{"compound": "PtPdLi2", "space_group": "R-3m", "method": "optB86b-vdW", "mass density [g/cc]": 9.55, "energy above the convex hull of competing phases [meV atom⁻¹]": 6, "density of states at the Fermi level [per eV per atom]": 0.32}
{"compound": "Sn2InCa", "space_group": "P4/mmm", "method": "r2SCAN", "mass density [g/cc]": 6.19, "energy above the convex hull of competing phases [meV atom⁻¹]": 47, "cohesive energy Ec [eV/atom]": 3.13, "density of states at the Fermi level [per eV per atom]": 0.43}
{"compound": "Bi4PdBa2", "space_group": "Amm2", "method": "r2SCAN", "mass density [g/cc]": 8.47, "energy above the convex hull of competing phases [meV atom⁻¹]": 27, "cohesive energy Ec [eV/atom]": 3.22, "density of states at the Fermi level [per eV per atom]": 0.44}
{"compound": "Ta2LaLiO7", "space_group": "I-4m2", "method": "r2SCAN", "mass density [g/cc]": 6.93, "energy above the convex hull of competing phases [meV atom⁻¹]": 75, "cohesive energy Ec [eV/atom]": 6.94}
{"compound": "Pd3SrB2", "space_group": "P6/mmm", "method": "PBEsol", "mass density [g/cc]": 8.45, "density of states at the Fermi level [per eV per atom]": 0.47}
{"compound": "HgCaSrSbAs", "space_group": "Cmc21", "method": "r2SCAN", "mass density [g/cc]": 5.89, "energy above the convex hull of competing phases [meV atom⁻¹]": 34, "cohesive energy Ec [eV/atom]": 2.92}
{"compound": "TlTaCl6", "space_group": "C2/c", "method": "r²SCAN+rVV10", "mass density [g/cc]": 4.81, "energy above the convex hull of competing phases [meV atom⁻¹]": -53, "cohesive energy Ec [eV/atom]": 3.92}
{"compound": "MoGeSi", "space_group": "I4mm", "method": "r2SCAN", "mass density [g/cc]": 7.64, "density of states at the Fermi level [per eV per atom]": 0.074}
{"compound": "CABB double perovskite", "method": "r²SCAN+rVV10", "mass density [g/cc]": 4.97, "energy above the convex hull of competing phases [meV atom⁻¹]": -5, "cohesive energy Ec [eV/atom]": 2.92}
{"compound": "Cs2LiAlF6", "space_group": "Fm-3m", "method": "r2SCAN", "mass density [g/cc]": 4.50, "energy above the convex hull of competing phases [meV atom⁻¹]": 77, "cohesive energy Ec [eV/atom]": 4.56}
{"compound": "BiSeBr", "space_group": "Pmn21", "method": "r²SCAN+D4", "mass density [g/cc]": 6.55, "energy above the convex hull of competing phases [meV atom⁻¹]": 35, "experimental value": "BiSeBr (Pnma): density = 6.94 g/cm³ (298 K, X-ray)"}
{"compound": "NaAuI4O12", "space_group": "P1", "method": "r2SCAN", "mass density [g/cc]": 5.40, "energy above the convex hull of competing phases [meV atom⁻¹]": 7, "cohesive energy Ec [eV/atom]": 2.85}